the dissociation step *COOH → *CO + *OH on the (110) facet of RuAl terminated by both Al and Ru was studied in r²SCAN+rVV10//rev-vdW-DF2 (remark: the same calculation in rev-vdW-DF2 missed its lab check; the saddle is mainly another motion than the bond's breaking; the slab's lower magnetic state isn't used), where its E_a from the adsorbed reactant equals 0.43 eV.
Within HISS, hydrogen interstitial (H_i) in a-In-Hf-Zn-O with In:Hf:Zn = 3:1:2 (E_F − E_CBM = 0, Δμ = 0 with respect to ½H2) (remark: a learned potential made the glass; not checked against measurements) is found to have a standard deviation across samples of the minimum formation energy over all sites, charge +1 of 0.19 eV and a sample-to-sample standard deviation of the defect formation energy at the lowest-energy site (q = -1, only hydride configurations counted at q = -1) of 0.24 eV.